Simulation summary

AlSc4N5 (space group R-3m, #166) by PBEsol (remark: doubtful: the gap is so narrow that the bands may be crossed or inverted) => computed band gap 0.04 eV